First-principles data

| crystal | space group | method | result |
|---|---|---|---|
| W7N | C2/m | r²SCAN | average volume per atom 14.5 Å³/atom |
| Zr5Sc4 | R-3m | r²SCAN | volumetric mass density 4.91 g/cm3; energy above the lowest-energy combination of other phases 36 meV/atom; cohesive energy of the solid 4.93 eV per atom; electronic DOS g(E_F) 0.95 per eV per atom |